Computed values

* SnSeTe, sheet: PBEsol (remark: doubtful) vacuum work function 5.46 eV